Computed values

* HgMg2SeSTe (Cm): HSE06 electron effective mass 0.14 m_e
* Ge11Si5 (P1), As replacing Ge (site 1 of 11), sublattice concentration 1/44: PBEsol (remark: doubtful) substitution energy 0.47 eV
* Y10Ga3As3 (P-62m), neutral vacancy on the As sublattice, 32-atom supercell: r²SCAN density of states within about 0.4 eV of the Fermi level 0.680 states/eV per atom
* Sc2Ir6B (Fm-3m), Nb replacing Sc, sublattice concentration 1/8: PET-OMAD-S (machine-learned potential) substitution energy 0.21 eV
* FeCo2Ni (R3m): LDA (remark: doubtful: it includes the strain energy of another functional's geometry) formation energy 0.04 eV/atom
* scheelite LuVO4, Ca replacing Lu, sublattice concentration 1/4: WC (remark: doubtful: it includes the strain energy of another functional's geometry) substitution energy 3.43 eV
* BaNiO3 (P6_3mc), Pb replacing Ni, sublattice concentration 1/6: PBE0 theoretical widest gap near the Fermi level 3.882 eV, theoretical gap between filled and empty levels 3.882 eV
* Fe3CoNi12 (P4/mmm): PBEsol density of states within about 0.4 eV of the Fermi level 1.017 states/eV per atom, spin polarisation near the Fermi level -65.50 %, shear modulus (Hill average) 110.4 GPa, Young's modulus (Hill average) 285.0 GPa, elastic constant C11 318.4 GPa, elastic constant C12 181.8 GPa
* Cs2ZrBr5I (I4mm), Ba replacing Cs, sublattice concentration 1/8: AM05 theoretical widest gap near the Fermi level 2.365 eV, theoretical gap between filled and empty levels 0.000 eV
* Zr5TaZn4 (P4/mmm), (110) surface, 4.7 Å film: HSE06 work function 3.69 eV
* HfTa2Nb2, (0001)-oriented film, slab thickness of about 10 Å, indexed in the ordered cell, Ta atoms nearest the surface replaced with Mo: HSE06 theoretical band gap 0.00 eV
* Cd2HgO3 (R-3m), Au replacing Cd, sublattice concentration 1/8: SevenNet-0 (machine-learned potential) substitution energy 2.32 eV